Calculated properties

| Compound | Space group | Case | Method | Result |
|---|---|---|---|---|
| fischesserite Ag₃AuSe₂ | - | point defect Cd_Ag, in the growth that favours it most | r2SCAN with HSE06 band edges | ΔHf (EF = E_VBM + Eg/2) 0.53 eV |
| orthorhombic C₆H₄Ag₂N₈ | Pna2₁ | point defect V_H, site 4a at 0.15 0.78 0.26 | HSE | transition level ε(+/0) measured from the VBM 0.01 eV; transition level ε(+/0) measured down from the CBM 2.83 eV; transition level ε(0/-) measured from the VBM 1.33 eV; transition level ε(0/-) measured down from the CBM 1.52 eV |